Formula & Symmetry & System & Functional & Remark & Result \\
\hline
pristine surface of amorphous InGaZnO$_{4}$ & - & C atom (bonded to 3 H and N; one of 8 alike) of intact adsorbed Hf(NMe2)4, coverage 0.86 per nm² & PBEsol ΔSCF on r²SCAN+rVV10 geometries & not checked against measurements; one small patch, and a learned potential made the glass; partly dissociated, with a bond stretched by over 18% & C 1s core-level shift (CLS) vs. C bonded to 3 H and N in gas-phase TDMAH, averaged over 8 such atoms 0.55 eV \\
Si(100)-(2×1), with one F on each dimer atom & - & etch step (*Si)2(*SiF)SiF → the surface without it + SiF2(g) (SiF2 leaving, with its neighbour's F; doped with P; P in place of a subsurface Si, two bonds from the site), 1.18 nm² cell & r²SCAN+rVV10 & not checked against measurements; a state is metallic, and so sensitive to the k-mesh & reaction energy (to the separated products, at the best site found) 4.27 eV \\
amorphous Al2SiO5 & - & reaction Si-O + H2 → Si-H + H-O of one molecule with one Si-O bond, at one 1.62 Å bond picked as typical, with the attacked Si bonded to 5 O, and the leaving O to 1 Si and 2 Al at angles of 93° and 132° to the bond & rev-vdW-DF2 on r²SCAN+rVV10 geometries & not checked against measurements; a learned potential made the glass; the search is unsure in glasses with a metal & E(pre-reaction complex) − E(empty glass) − E(free molecule) 0.34 eV \\
La_i in a-SiCN:H ([H] = 21 at.%) & - & charge +1, mean over cells' lowest sites & r2SCAN & the glass is a bond-switching model; the guest binds to a flaw of the glass in some cells & Bader partial charge of lanthanum 2.07 e; total magnetisation 0.0 μB \\
interstitial O in amorphous In-Ga-Zn oxide (In:Ga:Zn = 2:1:3) & - & - & r2SCAN & a learned potential made the glass; not checked against measurements; it may sooner change its charge at some sites; a lower hop is often missed; the sites that gave a value needn't be typical & standard deviation over sites of the lowest single-hop barrier (charge -2, the spare oxide ion moves on) 0.46 eV \\
bare monoclinic HfO2(-111) & - & O atom (bonded to C, and to Hf of the surface; O-C 1.29 Å, O-surface Hf 2.13 Å) of intact adsorbed CoCp(CO)2, coverage 0.76 per nm² & HSE06 ΔSCF on r²SCAN+rVV10 geometries & its lab check passed, but had no case like this & O 1s BE (vs. E$_{vac}$ of the adsorbate-free surface, one-point calibration to experiment) 536.26 eV; O 1s BE shift from the substrate signal 0.77 eV \\
clean MgO(100) surface & - & ordered monolayer of the thiol C10H5F17S (R-SH → RS* + H*, R = 1H,1H,2H,2H-perfluorodecyl, H* on a surface anion) & r²SCAN+rVV10 on rev-vdW-DF2 geometries & this kind of calculation missed its lab check; at one density or more, protons moved, so the layer isn't quite the equation's product & most stable coverage by energy per molecule (among 2.84, 3.25 and 3.79) 3.79 molecules/nm² \\
ordered Mg$_{0.125}$Zn$_{0.875}$Se & F$\bar{4}$3m & Ga substitutional on Mg (GaMg), an ordered alloy & HSE06 & this method missed its lab check & highest stable defect charge state 1 e; lowest stable charge state 0.00 e \\
YAG (Y3Al5O12) & Ia-3d & Be on Al's site, on the 24d site with 4 O neighbours at a mean 1.77 Å, with the pure elements as reservoirs & r²SCAN with HSE06 band edges & not checked against measurements & formation energy (E$_{F}$ = E$_{g}$/2) 2.32 eV; ground-state defect charge for E$_{F}$ − E$_{V}$ = E$_{g}$/2 -1 e \\
β-Si3N4(0001) with 6.0 OH and 6.0 NH per nm² & - & etch step (*N)2Si(OH)2 + H2O(g) + H2O(g) → (*N)Si(OH)3 + *NH + H2O(g) (H2O breaking the Si-N back bond, with a second H2O as the proton's relay; once the site has reacted with 1 H2O; the site also has a dative bond to *NH2), 1.50 nm² cell & HSE06-D3(BJ)//r²SCAN+rVV10 & not checked against measurements; includes the relief of any strain from the step before; the surface is metastable, as it has a lower form & overall reaction energy (isolated reactants to isolated products) 0.19 eV; energy of the adsorbed products relative to the separated reactants -0.24 eV \\
W–N bond-breaking step in wet etching of surface-oxidized tungsten nitride by aqueous H$_{2}$O$_{2}$ (WO$_{2}$(OH)-NHWO$_{2}$OH cluster, no O–O scission) & - & 3 further explicit waters, etchant at 1 mol/L, a path on which the metal first binds the new group & LC-ωPBE-D3(BJ)/SMD//B3LYP-D4 & this method missed its lab check; includes the metal's uptake of water; the metal may hold too few waters; forms with a further bridge, which can be much lower, were left out & reactant-complex free energy at 25 °C, referenced to the free reactants -44.1 kJ/mol; activation free energy from the separated reactants to the first transition state (W–O bond formation) at 25 °C -40.3 kJ/mol; ΔG(separated reactants → intermediate) at 25 °C, with the bond still intact and a new ligand other than water on the metal -48.0 kJ/mol; ΔG(isolated reactants → transition state 2) for cleavage of the W–N bond at 25 °C -16.6 kJ/mol; product-complex free energy at 25 °C, referenced to the free reactants -125.4 kJ/mol \\
one W atom adsorbed on the (111) face of TiN terminated by NH in place of every atom of the next N plane & - & - & r²SCAN+rVV10 & this method missed its lab check on metal adatoms; the adatom is metastable, as it's lower once it enters or rearranges the surface; it has partly or wholly broken a bond of the surface; an idealized termination & adatom adsorption energy E$_{ads}$ (gas-phase atom as zero, negative if bound) -5.710 eV \\
Rh interstitial in a-GeSe & - & charge +1, mean over cells & PBEsol on r²SCAN geometries & not checked against measurements; a learned potential made the glass; a saddle is unconfirmed; charge or spin leaves the guest in some cells & overall barrier to travel 10 Å from the most stable position 2.00 eV \\
hydroxylated monoclinic ZrO$_{2}$($\bar{1}$11) surface (4.5 bridging OH/nm²) & - & C atom (bonded to H and 2 N; C-N 1.33 to 1.34 Å) of intact adsorbed 1,2,4-triazole, coverage 0.75 per nm² & HSE06 ΔSCF on r²SCAN+rVV10 geometries & its lab check passed, but had no case like this & C 1s BE (vs. E$_{vac}$ of the adsorbate-free surface, one-point calibration to experiment) 291.92 eV \\
a free-standing (100) film of 6 cation layers cut from body-centred tetragonal (P42/mnm) ZnO & - & indexed on a 5.5 × 5.5 × 3.3 Å cell, 2×1 cell, with 4 H2O taken up on each face per 36 Å² cell & r²SCAN+rVV10 & not checked against measurements & deviation of the cation interplanar spacing d_1,2 from its bulk value (planes indexed from the surface, averaged over the two film surfaces) 0.8 %; deviation of the cation interplanar spacing d_2,3 from its bulk value (planes indexed from the surface, averaged over the two film surfaces) 0.2 %; deviation of the cation interplanar spacing d_3,4 from its bulk value (planes indexed from the surface, averaged over the two film surfaces) 0.1 % \\
clean Ti(0001) & - & ordered monolayer of the phosphonic acid C4H11O3P (R-PO(OH)2 → RPO3H* + ½ H2, R = butyl), 4.49 molecules per nm², 1 per cell & optB88-vdW on rev-vdW-DF2 geometries & this kind of calculation missed its lab check; r2SCAN+rVV10's magnetism here may be an artefact; such changes were mostly too negative; noisy by about 0.05 eV; without spin, though the layer may be magnetic & work function change upon coating -2.20 eV \\